YScZn17 (space group R3m, #160) by r2SCAN → plasma frequency 4.20 eV, root-mean-square Fermi velocity 6.95 ×10⁵ m/s, product of electrical resistivity ρ and carrier mean free path λ 20.2 ×10⁻¹⁶ Ω m², lowest plasma frequency ω_p 4.16 eV, largest intraband plasma frequency 4.30 eV, resistivity × MFP along the best axis 20.0 ×10⁻¹⁶ Ω m²
Zn3Al (space group C2/m, #12) by r2SCAN → bulk modulus K 85 GPa